DFT results

Nb (Im-3m), interstitial S; RPBE + defect scattering theory; residual resistivity increase per at.% of defects, dilute limit: 7.67 μΩ cm per at.%
Mo (Im-3m), Cr on Mo's site; PBEsol + defect scattering theory; residual resistivity increase per at.% of defects, dilute limit: 0.146 μΩ cm per at.%
Cu (Fm-3m), Nb on Cu's site; PBEsol + defect scattering theory; residual resistivity increase per at.% of defects, dilute limit: 16.6 μΩ cm per at.%
CaAl2 (Fd-3m, #227), Al_i; LAK + defect scattering theory (remark: not checked against measurements; a host atom left its site as it relaxed); residual resistivity increase per at.% of defects, dilute limit: 13.1 μΩ cm per at.%